monoclinic KLuO8W2
functional: HSE
calculated band gap: 5.0 eV

orthorhombic CuMnO4V (Cmcm)
functional: GGA-PBE
calculated least direct gap: 1.13 eV

hexagonal NbO (P-6m2)
functional: GGA-PBE
density: 7.99 g/cm³
energy above competing phases: 580 meV/atom
cohesive energy: 6.49 eV/atom
states at Fermi level: 0.54 per eV per atom
experimental value: NbO (Pm-3m): density 7.3 g/cm³ (X-ray), cohesive energy 7.3 eV per atom (heat of atomization of crystalline solid)

tetragonal Co2KNaO4 (I-4)
functional: r²SCAN
calculated least direct gap: 0.44 eV

cubic CuInY2 (Fm-3m)
functional: GGA-PBE
calculated band gap: 0.0 eV

orthorhombic Mo2O11Pa2 (Cmm2)
functional: HSE
calculated least direct gap: 3.53 eV

tetragonal O5Rb4Rh (I4)
functional: r²SCAN
largest atomic moment: 1.12 μB
magnetisation: 0.00 T
lead of parallel spins over the best other order: -5.5 meV per magnetic atom

rhombohedral Au2BiCdIn2 (R3m)
functional: r²SCAN
calculated band gap: 0.0 eV